Compound  Symmetry  measured  Method  Result
C24H18N6  P-1  -  r²SCAN+rVV10  formation energy relative to the convex hull 233 meV/atom; atomisation energy per atom 5.28 eV per atom; crystallographic density D$_{x}$ 1.41 g/cm³
rhombohedral Ba$_{3}$As$_{2}$ (barium arsenide)  R-3c, #167  Ba3As2 (phase not stated): density = 4.1 g/cm³ (288 K)  r²SCAN+rVV10  formation energy relative to the convex hull 76 meV/atom; atomisation energy per atom 3.84 eV per atom; crystallographic density D$_{x}$ 4.30 g/cm³
tetragonal HgTl$_{2}$GeSe$_{4}$  I-42m, #121  -  r²SCAN+rVV10  hole eff. mass (ab plane) 0.45 m0; hole effective mass along [001] 2.3 m0
tetragonal niobium copper silicide (NbCuSi$_{2}$)  P4/nmm, #129  -  r2SCAN  real part of the dielectric function at 633 nm 19; ε″(633 nm) 27